DFT results

Within LMBJ, Al6Sn5 [R-3c] is found to have a theoretical band gap of 0.24 eV.
CdHgGe2P3As [P1] was studied in DFT (r2SCAN), where its theoretical smallest direct gap equals 0.497 eV.
Within r2SCAN+rVV10, Ta2WS2Se4 [P3m1] is found to have a theoretical band gap of 0.00 eV.
Within r2SCAN+rVV10, Hf2CrSi2 [C2/m] (FM ordering) is found to have a theoretical band gap of 0.00 eV.
Within DFT (r2SCAN), W6Si3C2N [P2] (+1% biaxial strain in the (001) plane) is found to have a theoretical band gap of 0.00 eV.
Within DFT (PBEsol), K2TaBr6 [Fm-3m] is found to have a density of states within about 0.2 eV of the Fermi level of 0.872 states/eV per atom.
Within DFT (LDA), TaPt3Se8 [C2/m] (at 2 GPa) is found to have a density of states within about 0.4 eV of the Fermi level of 0.342 states/eV per atom.
Within DFT (PBEsol), V2NiRu7Si6 [Fmm2] (ε_biax = -0.75% in the (001) plane) is found to have a volume of 12.3 Å³/atom.
Ba2AsBr [R-3m] was studied in AM05, where its theoretical band gap equals 1.24 eV.
Within DFT (PBEsol), CsHSb2MoO9 [P21/c] is found to have a static dielectric constant of 11.7.
Within MACE-MPA-0 (machine-learned potential), Ta2MoOs [Fm-3m] (on the lattice of Ta2MoFe) is found to have a bulk modulus of 433 GPa.
Within DFT (r2SCAN), Co2Ag2Ir3 [Cm] (+1.6% biaxial strain in the (001) plane) is found to have a magnetic moment of 0.83 μB/atom.